Calculated properties

compound  symmetry  case  theory  remark  result
Nb2WCN2  P-6m2  P substituting for N, 1 in 8  DFT (PBEsol)  -  electronic DOS in a window of about ±0.4 eV centered on the Fermi energy 0.264 states/eV per atom
AlB2-type HfB2  P6/mmm  -  rSCAN  -  electronic DOS in a window of about ±0.4 eV centered on the Fermi energy 0.093 states/eV per atom
Ta4Cu3  P6/mmm, no. 191  neutral vacant tantalum site (VTa) (14-fold site), periodic cell with 28 atoms  DFT (PBEsol)  -  electronic DOS in a window of about ±0.4 eV centered on the Fermi energy 0.813 states/eV per atom
HfZrSe3Te  P-3m1  P substituting for Se (site 1 of 3), 1 in 18  HISS  -  electronic DOS in a window of about ±0.4 eV centered on the Fermi energy 0.122 states/eV per atom
MgScCo4B4  P4/mmm, no. 123  -  hybrid DFT (HSE06)  -  electronic DOS in a window of about ±0.4 eV centered on the Fermi energy 0.280 states/eV per atom
SrCu7O12  Im-3, no. 204  -  DFT (r2SCAN)  -  electronic DOS in a window of about ±0.4 eV centered on the Fermi energy 0.425 states/eV per atom
Ca3Ag2Zn7  C2/m, no. 12  -  hybrid DFT (HSE06)  -  electronic DOS in a window of about ±0.4 eV centered on the Fermi energy 0.378 states/eV per atom
SrRu2SiP  I4mm, no. 107  neutral oxygen at an interstitial site (O_i), periodic cell with 25 atoms  DFT (r2SCAN)  -  electronic DOS in a window of about ±0.4 eV centered on the Fermi energy 0.345 states/eV per atom
Ca5Ge3  I4/mcm  neutral Ca vacancy (5-fold site), 32-atom cell  DFT (LDA)  doubtful: the average over energy may be far from the value at the Fermi level itself, and can even change the other way  electronic DOS in a window of about ±0.4 eV centered on the Fermi energy 0.549 states/eV per atom
Pd4Al  P213, no. 198  -  v2-sregTM  -  electronic DOS in a window of about ±0.4 eV centered on the Fermi energy 0.673 states/eV per atom
Mg3Sc4Ru  P4/mmm, no. 123  neutral argon at an interstitial site (Ar_i), periodic cell with 32 atoms  BEEF-vdW  -  electronic DOS in a window of about ±0.4 eV centered on the Fermi energy 0.831 states/eV per atom
D019 WIr3  P63/mmc, no. 194  -  DFT (LDA)  -  electronic DOS in a window of about ±0.4 eV centered on the Fermi energy 0.559 states/eV per atom
In3NAsSb  Cm, no. 8  -  DFT (r2SCAN)  -  electronic DOS in a window of about ±0.4 eV centered on the Fermi energy 0.161 states/eV per atom
Ni9ZnSi2  P4/mmm  neutral Ni-on-Si antisite, 48-atom cell  DFT (PBEsol)  -  electronic DOS in a window of about ±0.4 eV centered on the Fermi energy 1.016 states/eV per atom; spin polarisation of the electronic states near the Fermi level -25.55 %; total spin moment per cell 8.964 μ_B; largest local magnetic moment (spin contribution) 0.670 μ_B
Pt9Zn2Sn  P4/mmm, no. 123  -  hybrid DFT (HSE06)  -  electronic DOS in a window of about ±0.4 eV centered on the Fermi energy 0.539 states/eV per atom
Sr2PtZn3Ga4  P-4m2, no. 115  neutral vacant gallium site (VGa) (site 3 of 3), periodic cell with 30 atoms  DFT (PBEsol)  -  electronic DOS in a window of about ±0.4 eV centered on the Fermi energy 0.442 states/eV per atom